triclinic Ba2LaO6Ru in P-1, no. 2 by r²SCAN (remark: not the ground state) => lattice constant a 6.024 Å, unit cell dimension b 6.026 Å, c lattice constant 6.061 Å
WMn$_2$ in P6$_3$/mmc, No. 194 by PET-OMat-S (machine-learned potential) => bulk modulus B$_0$ 259 GPa